[r²SCAN+rVV10] amorphous C58H32B10 at 2.536 g/cm³ (remark: a learned potential made the glass; the glass is under strong stress): Cahill–Pohl κ_min at room temperature = 2.0 W m-1 K-1, Cahill-Pohl minimum thermal conductivity at high temperature = 5.3 W m-1 K-1, speed of sound (longitudinal) = 13.7 km s⁻¹, shear sound velocity = 7.91 km s⁻¹
[r²SCAN+rVV10] a-Hf-Zr-O-N (cation ratio Hf:Zr = 91:9, N/(N+O) = 0.46) (remark: a learned potential made the glass): Cahill–Pohl κ_min at room temperature = 0.91 W m-1 K-1, Cahill-Pohl minimum thermal conductivity at high temperature = 1.0 W m-1 K-1, speed of sound (longitudinal) = 4.94 km s⁻¹, shear sound velocity = 2.54 km s⁻¹
[r²SCAN+rVV10] a-Ge–Te–Se (26 at.% Ge, 67 at.% Te and 7 at.% Se) (remark: a learned potential made the glass; its conductivities tend to be high): Cahill–Pohl κ_min at room temperature = 0.24 W m-1 K-1, Cahill-Pohl minimum thermal conductivity at high temperature = 0.24 W m-1 K-1, speed of sound (longitudinal) = 2.22 km s⁻¹, shear sound velocity = 1.19 km s⁻¹
[r²SCAN+rVV10] a-GaZnOx (Ga:Zn = 95:5) (remark: a learned potential made the glass): Cahill–Pohl κ_min at room temperature = 1.1 W m-1 K-1, Cahill-Pohl minimum thermal conductivity at high temperature = 1.2 W m-1 K-1, speed of sound (longitudinal) = 5.53 km s⁻¹, shear sound velocity = 2.88 km s⁻¹
[r²SCAN+rVV10] amorphous Ga75Ge25 oxide (remark: a learned potential made the glass): Cahill–Pohl κ_min at room temperature = 1.0 W m-1 K-1, Cahill-Pohl minimum thermal conductivity at high temperature = 1.2 W m-1 K-1, speed of sound (longitudinal) = 5.36 km s⁻¹, shear sound velocity = 2.86 km s⁻¹
[r²SCAN+rVV10] amorphous Al78P22 oxide (remark: a learned potential made the glass): Cahill–Pohl κ_min at room temperature = 1.3 W m-1 K-1, Cahill-Pohl minimum thermal conductivity at high temperature = 1.6 W m-1 K-1, speed of sound (longitudinal) = 7.00 km s⁻¹, shear sound velocity = 3.93 km s⁻¹
[r²SCAN+rVV10] a-Si–As–Se (31 at.% Si, 24 at.% As and 45 at.% Se) (remark: a learned potential made the glass; its conductivities tend to be high): Cahill–Pohl κ_min at room temperature = 0.33 W m-1 K-1, Cahill-Pohl minimum thermal conductivity at high temperature = 0.34 W m-1 K-1, speed of sound (longitudinal) = 2.71 km s⁻¹, shear sound velocity = 1.51 km s⁻¹
[r²SCAN+rVV10] amorphous hafnium germanium tellurium oxide (Ge/(Hf+Ge+Te) = 0.05, Te/(Hf+Ge+Te) = 0.05) (remark: a learned potential made the glass): Cahill–Pohl κ_min at room temperature = 0.90 W m-1 K-1, Cahill-Pohl minimum thermal conductivity at high temperature = 0.99 W m-1 K-1, speed of sound (longitudinal) = 4.57 km s⁻¹, shear sound velocity = 2.46 km s⁻¹
[r²SCAN+rVV10] a-In–Ge–Se (19 at.% In, 38 at.% Ge and 43 at.% Se) (remark: a learned potential made the glass; its conductivities tend to be high): Cahill–Pohl κ_min at room temperature = 0.41 W m-1 K-1, Cahill-Pohl minimum thermal conductivity at high temperature = 0.42 W m-1 K-1, speed of sound (longitudinal) = 3.17 km s⁻¹, shear sound velocity = 1.73 km s⁻¹
[r²SCAN+rVV10] a-Si0.798N0.202:H (16 at.% H, 2.361 g/cc) (remark: a learned potential made the glass): Cahill–Pohl κ_min at room temperature = 1.2 W m-1 K-1, Cahill-Pohl minimum thermal conductivity at high temperature = 1.5 W m-1 K-1, speed of sound (longitudinal) = 7.75 km s⁻¹, shear sound velocity = 4.46 km s⁻¹
[r²SCAN+rVV10] a-SiO2-CaO-MgO-Na2O-Li2O (18.3 mol% CaO, 11 mol% Na2O, 9.9 mol% MgO and 3.3 mol% Li2O, balance SiO2) (remark: a learned potential made the glass): Cahill–Pohl κ_min at room temperature = 1.0 W m-1 K-1, Cahill-Pohl minimum thermal conductivity at high temperature = 1.2 W m-1 K-1, speed of sound (longitudinal) = 5.58 km s⁻¹, shear sound velocity = 3.17 km s⁻¹
[r²SCAN+rVV10] amorphous zinc tin indium oxide (Zn0.6Sn0.23In0.17O1.315) (remark: a learned potential made the glass): Cahill–Pohl κ_min at room temperature = 0.94 W m-1 K-1, Cahill-Pohl minimum thermal conductivity at high temperature = 1.1 W m-1 K-1, speed of sound (longitudinal) = 5.14 km s⁻¹, shear sound velocity = 2.50 km s⁻¹
[r²SCAN+rVV10] a-Ge–Te–S (20 at.% Ge, 45 at.% Te and 35 at.% S) (remark: a learned potential made the glass; the alloy has partly unmixed; its conductivities tend to be high): Cahill–Pohl κ_min at room temperature = 0.27 W m-1 K-1, Cahill-Pohl minimum thermal conductivity at high temperature = 0.28 W m-1 K-1, speed of sound (longitudinal) = 2.35 km s⁻¹, shear sound velocity = 1.32 km s⁻¹
[r²SCAN+rVV10] a-Ge–Te–Se (33 at.% Ge, 40 at.% Te and 27 at.% Se) (remark: a learned potential made the glass; its conductivities tend to be high): Cahill–Pohl κ_min at room temperature = 0.26 W m-1 K-1, Cahill-Pohl minimum thermal conductivity at high temperature = 0.26 W m-1 K-1, speed of sound (longitudinal) = 2.27 km s⁻¹, shear sound velocity = 1.23 km s⁻¹
[r²SCAN+rVV10] amorphous Ta31Ge30Si24Nb15 oxide (remark: a learned potential made the glass; the cells have voids): Cahill–Pohl κ_min at room temperature = 0.74 W m-1 K-1, Cahill-Pohl minimum thermal conductivity at high temperature = 0.79 W m-1 K-1, speed of sound (longitudinal) = 4.00 km s⁻¹, shear sound velocity = 2.34 km s⁻¹
[r²SCAN+rVV10] a-Al0.57Si0.23K0.2Ox (remark: a learned potential made the glass; the cells have voids): Cahill–Pohl κ_min at room temperature = 1.0 W m-1 K-1, Cahill-Pohl minimum thermal conductivity at high temperature = 1.2 W m-1 K-1, speed of sound (longitudinal) = 5.79 km s⁻¹, shear sound velocity = 3.32 km s⁻¹